At the r2SCAN with semicore states level, an In atom (bonded to 5 O at 2.06 to 2.35 Å) in amorphous indium gallium oxide with an atomic In:Ga ratio of 1:1 (quenched structure 5, no defects) (remark: such values missed their lab check, which had only other elements; a learned potential made the glass) shows a ¹¹⁵In quadrupole coupling C_Q (eQV_zz/h) of 147 MHz. According to RPBE//r2SCAN+rVV10, the reaction O(g) → O(surface) on rearranged form of bare C54-TiSi$_{2}$(001), after adsorbing 0.6 O per nm² (1.57 nm² slab cell) (remark: not checked against measurements; a rebuilt layer, which a real surface needn't reach) has an average reaction energy from zero to this coverage of -6.70 eV. At the r2SCAN on HSE06 geometries level, Hg on Mg's site in MgO (space group Fm-3m) (charge +1, spin 1/2, about D4h symmetry, nucleus: O with 5 Mg at 1.99 to 2.12 Å and 1 Hg at 2.29 Å, 2.29 Å from the atom with the most spin, mean of 2 alike) shows a C$_{Q}$(¹⁷O) of -1.06 MHz and a net spin within the atom's Voronoi cell of -0.015 electrons. According to HSE06 on r2SCAN geometries, an O atom (bonded to 3 Ga; 2.55 Å from the defect) at interstitial H (charge -1; as H on metal; nearest metals Ga at 1.5 Å, Ga at 2.4 Å, Ga at 2.8 Å, Ga at 3.1 Å and Ga at 3.3 Å) in a-In–Ga–Zn–O with cation ratio In:Ga:Zn = 2:3:1 (remark: such values missed their lab check; a learned potential made the glass; usually not the lowest form at this charge; includes a lasting rearrangement of the glass) has a ¹⁷O quadrupole coupling C_Q (eQV_zz/h) of 4.53 MHz. At the r2SCAN with semicore states level, an In atom (bonded to 6 O at 2.15 to 2.28 Å) in a-In–Ga–Zn–O with cation ratio In:Ga:Zn = 1:3:6 (quenched structure 5, no defects) (remark: such values missed their lab check, which had only other elements; a learned potential made the glass) shows a ¹¹⁵In quadrupole coupling C_Q (eQV_zz/h) of 128 MHz. At the RPBE//rev-vdW-DF2 level, CH$_{3}$OH* dissociation to CH$_{2}$OH* + H* on O/Ru(0001) with 5.9 O atoms/nm² (slab cell with a surface area of 1.02 nm²) (remark: the barrier may be too high, as the path starts above the reactants' lowest state; any barrier to entering the layer is left out) shows a transition-state level on the energy profile, with the gas-phase reactant as zero of 0.91 eV. At the rev-vdW-DF2//r2SCAN+rVV10 level, the reaction Y(acac)2* + F* → YF(acac)2(g) at the added Y atom (originally bonded to 6 F) on YF$_{3}$(010) with a single YF$_{3}$ unit added (1.66 nm² slab cell) (remark: not checked against measurements) shows an E$_{des}$ of the etch product of 2.09 eV. According to r2SCAN meta-GGA, the 10 non-hydroxyl O atoms (those within 4 Å of the defect) at interstitial H (charge +1; as a hydroxyl; nearest metals In at 2.6 Å, Zn at 2.6 Å, In at 2.7 Å, In at 2.7 Å and In at 3.0 Å) in amorphous indium zinc oxide with an atomic In:Zn ratio of 2:1 (remark: not checked against measurements; a learned potential made the glass; includes a lasting rearrangement of the glass; without the cell's charged background, about 0.2 eV higher per unit of positive charge) has an initial-state contribution to the mean oxygen 1s binding-energy shift from the same atoms in the absence of the defect of -0.10 eV. According to PBE0-D3(BJ)/SMD//B3LYP-D4, the ring opening of SiF$_{2}$O(SiH$_{2}$O) (a cluster model for strained SiO$_{2}$) by H$_{3}$PO$_{4}$ in water at the Si–O bond of SiF$_{2}$-O (3 additional explicit water molecules, 1 M etchant, associative pathway, not the lowest path found) (remark: this method missed its lab check; rough, as a constrained structure stands in for a saddle) has a maximum Gibbs energy rise from the reactants or any minimum to a later transition state at 25 °C of 30.9 kJ/mol. At the r2SCAN+rVV10 level, trisilylamine adsorbed on chlorinated rutile TiO2(110), with 2.6 terminal Cl and 2.6 bridging Cl per nm² (not dissociated, surface concentration 0.87E14 cm-2) (remark: at best metastable, as a reacted form is lower in r2SCAN+rVV10) shows a minimum H-Ti distance between adsorbate H and surface Ti of 2.15 Å, a largest Si-H bond length change upon adsorption of 0.027 Å and a largest Si-N bond length change upon adsorption of 0.018 Å. At the r2SCAN meta-GGA level, C replacing O adjacent to an O vacancy defect ($\mathrm{C_{O}}$–$\mathrm{Vac_{O}}$) in baddeleyite-type HfO$_{2}$ (on O bonded to 3 Hf at 2.08 Å on average and O bonded to 3 Hf at 2.08 Å on average, magnetization 1 μB per cell at charge +3 and 0 μB per cell at charge +2, not the lowest-energy form at charge +2) (remark: it has rearranged away from the named sites; one charge is never the lowest (negative U)) shows a mass-weighted displacement ΔQ between charge states +3 and +2 of 3.62 amu^½ Å and a largest single-atom relaxation between charge states +3 and +2 of 0.20 Å. At the binary-encounter-Bethe (BEB) theory on G0W0 levels//ωB97X-D3(BJ) level, gaseous Mo(SiMe3)F5 (name: pentafluoro(trimethylsilyl)molybdenum) (remark: not checked against measurements) shows an electron-impact ionization rate constant (Maxwellian EEDF, T$_{e}$ = 2 eV) of 2.3e-16 m³/s, an electron-impact ionization rate constant (Maxwellian EEDF, T$_{e}$ = 3 eV) of 2.4e-15 m³/s, an electron-impact ionization rate constant (Maxwellian EEDF, T$_{e}$ = 5 eV) of 2e-14 m³/s and an electron-impact ionization rate constant (Maxwellian EEDF, T$_{e}$ = 10 eV) of 1.2e-13 m³/s. According to r2SCAN+rVV10//rev-vdW-DF2, Si$_{2}$H$_{6}$ on the Ni/Si-terminated (111) surface of NiSi at an initial CO coverage of 8.6 nm⁻² (slab cell with a surface area of 1.16 nm²) (remark: the same calculation in rev-vdW-DF2 missed its lab check on clean surfaces; the surface itself rearranges; an adsorbed state may be short-lived; it binds differently on the clean surface) has a coverage-induced change in adsorption energy from the clean surface (positive if weaker) of 0.25 eV. At the rev-vdW-DF2 level, *SiBr$_{2}$N(CH$_{3}$)$_{2}$ → *N(CH$_{3}$)$_{2}$ + *SiBr$_{2}$ on the Si-terminated (110) facet of Mo$_{5}$Si$_{3}$ shows a breaking N-Si bond distance at the TS of 2.82 Å, an abs(ν$_{imag}$) at the TS, rigid slab of 157 1/cm, a net adsorbate charge at the transition state from Bader analysis of -0.79 e and a ZPE correction to E$_{a}$,fwd of -0.07 eV. According to r2SCAN+rVV10, polar orthorhombic (Pca21) Hf0.5Zr0.5O2 with Sr on 6.25% of the cation sites and compensating vacancies on 3.12% of the O sites ((111) film at +2% biaxial strain, one quasi-random Hf15Zr15Sr2O62 cell, uniform polarization reversal with the polar and spacer layers swapping roles) has an anion switching displacement relative to the cations (mean) of 0.390 Å and a mean effective charge of an anion over its switching displacement of -1.98 e. At the HSE06-D3(BJ)//r2SCAN+rVV10 level, the etch step H2O2(g) → H2O (near the surface, with no covalent bond to it) + O (on the site's neighbour Si and a further Si), with the surface's Si-Si parted (the first reaction of H2O2 near the Si-Si back bond of (*Si)2(*SiH)SiH; biaxially strained by -2%) on hydrogen-passivated Si(100)-2×1 surface with one hydrogen atom on each dimer atom (A$_{cell}$ = 1.14 nm²) (remark: its k-points omit Γ, so the gap may be too wide) shows a calculated HOMO–LUMO gap of the thin slab before the step, including surface states of 2.11 eV, a pre-reaction highest occupied energy level of the slab with respect to vacuum of -5.29 eV, a vacuum-referenced lowest unoccupied eigenvalue of the slab prior to the step of -3.18 eV and a calculated thin-slab bandgap (transition state, surface states included) of 0.92 eV.